[DFT (r2SCAN)] La2Al4O9 (Pbam): 5d orbital population per La atom (occupied states) = 1.1, occupied La 5d band centre relative to the VBM = -2.64 eV, 4f orbital population per La atom (occupied states) = 0.2, occupied La 4f band centre relative to the VBM = -1.66 eV, 3p orbital population per Al atom (occupied states) = 0.7, occupied Al 3p band centre relative to the VBM = -3.32 eV
[DFT (r2SCAN)] Ti₃Ni₂RhGa₃ (P-62m, No. 189): 4s orbital population per Ga atom (occupied states) = 1.2, occupied Ga 4s band centre relative to E_F = -7.25 eV, 4p orbital population per Ga atom (occupied states) = 2.5, occupied Ga 4p band centre relative to E_F = -3.24 eV
[DFT (r2SCAN)] ScHfPtZn (F-43m, No. 216): 3d orbital population per Zn atom (occupied states) = 9.9, occupied Zn 3d band centre relative to E_F = -7.69 eV
[r2SCAN+rVV10] C8H8ClNO (Cc): 2p orbital population per C atom (occupied states) = 2.7, occupied C 2p band centre relative to the VBM = -4.90 eV, 1s orbital population per H atom (occupied states) = 0.7, occupied H 1s band centre relative to the VBM = -6.00 eV, 2p orbital population per O atom (occupied states) = 4.7, occupied O 2p band centre relative to the VBM = -3.66 eV
[DFT (r2SCAN)] La₂PtSi₃ (P6/mmm, No. 191): 3p orbital population per Si atom (occupied states) = 2.9, occupied Si 3p band centre relative to E_F = -3.28 eV
[r2SCAN+rVV10] SrS₃ (Aea2, No. 41): 3p orbital population per S atom (occupied states) = 4.6, occupied S 3p band centre relative to the VBM = -3.82 eV
[DFT (r2SCAN)] MgMn₆GaGe₅ (Cm, No. 8): 4s orbital population per Ge atom (occupied states) = 1.5, occupied Ge 4s band centre relative to E_F = -9.04 eV, 4p orbital population per Ge atom (occupied states) = 3.1, occupied Ge 4p band centre relative to E_F = -3.62 eV
[DFT (r2SCAN)] Y₂Ni₄AuAs₃ (P-4m2, No. 115): 4s orbital population per As atom (occupied states) = 1.6, occupied As 4s band centre relative to E_F = -12.18 eV, 4p orbital population per As atom (occupied states) = 3.9, occupied As 4p band centre relative to E_F = -4.45 eV